[DFT-HSE06] La₆C₂NCl₃ in #12: calculated energy band gap = 0.00 eV
[r2SCAN+rVV10] P₄O₇S in #2: mean net atomic charge of P from Bader analysis = 2.98 e, mean net atomic charge of O from Bader analysis = -1.56 e, mean net atomic charge of S from Bader analysis = -0.98 e
[DFT-r2SCAN] ZrTiMo14 in Cmmm: Zr 4d partial density of states at the Fermi level per eV per Zr atom = 0.27, Ti 3d partial density of states at the Fermi level per eV per Ti atom = 0.40, Mo 4d partial density of states at the Fermi level per eV per Mo atom = 0.42
[DFT-r2SCAN] Sr₃Pt₂Sn₄ in #12: minimum Pt–Sn interatomic distance = 2.69 Å, minimum Sr–Pt interatomic distance = 3.15 Å, minimum Sr–Sn interatomic distance = 3.19 Å
[DFT-r2SCAN] SrAgZn₂Sn in #44: DOS at E_F = 0.37 per eV per atom
[r2SCAN+U] BaTi₁₀O₂₀ in #2: minimum Ti–O interatomic distance = 1.88 Å, minimum Ba–O interatomic distance = 2.93 Å
[DFT-r2SCAN] Mg₆ZnIn in #123: G-modulus = 22.1 GPa, Young's modulus of elasticity = 57.1 GPa, Poisson's ratio = 0.29, calculated density = 3.22 g/cm³, bulk modulus = 45.4 GPa, universal elastic anisotropy (A_U) = 0.33
[DFT-r2SCAN] Gd₂Ta₂O₇Cl₂ in #12: Curie–Weiss temperature = -2.9 K
[DFT-r2SCAN] K₄PbPu₃O₁₂ in #229: minimum Pu–O interatomic distance = 1.90 Å, minimum Pb–O interatomic distance = 2.41 Å, minimum K–O interatomic distance = 3.05 Å
[DFT-r2SCAN] NaRuO₂ in #12: ε″ (interband, 3 eV) = 4.0, ε″ (interband, 5 eV) = 0.65
[DFT-r2SCAN] Cs₂RbAu₃ in #123: electron effective mass in the ab plane = 0.23 m0, m_e* along c = 0.41 m0
[r2SCAN+rVV10] RbYPuBr₆ in #163: calculated minimum direct band gap = 0.60 eV, calculated E_g^SOC = 0.35 eV
[DFT-r2SCAN] LaAgHg in P-6m2: La-site V_zz = 9.76 ×10²¹ V/m², EFG asymmetry (La) = 0.00, magnitude of C_Q(La) = 48.6 MHz, highest nuclear quadrupole resonance frequency of lanthanum = 10.4 MHz, Ag-site V_zz = 15.2 ×10²¹ V/m², EFG asymmetry (Ag) = 0.00
[DFT-r2SCAN] Zr₅Bi₃N in #193: real part of the dielectric function at 633 nm = 2.1, imaginary part of the dielectric function at 633 nm = 22
[r2SCAN+U] TlBe₂WF₈ in #148: minimum Be–F interatomic distance = 1.48 Å, minimum W–F interatomic distance = 2.08 Å, minimum Tl–F interatomic distance = 2.91 Å
[r2SCAN shifted to the HSE06 gap] Hf₂Ni₂GaBi in #122: n_∞ = 4.53, clamped-ion dielectric permittivity ε(∞) = 20.5, index of refraction n for 589 nm light = 4.66, static electronic birefringence = 0.019, optical birefringence at 589 nm = 0.406, optical absorption edge at 1 μm⁻¹ (direct transitions only) = 0.98 eV